Simulation summary

Ag-doped tetragonal (P42/nmc) Hf<sub>0.5</sub>Zr<sub>0.5</sub>O<sub>2</sub> with Ag on 6.25% of cation sites and compensating vacancies on 4.69% of O sites, stress-free, one quasi-random Hf15Zr15Ag2O61 cell by r2SCAN+rVV10 (remark: the tetragonal cell is distorted, and is tetragonal only on average) → average Bader charge per Ag atom 0.66 e, average Bader charge per Hf atom 2.73 e, average Bader charge per Zr atom 2.69 e, average Bader charge per O atom -1.35 e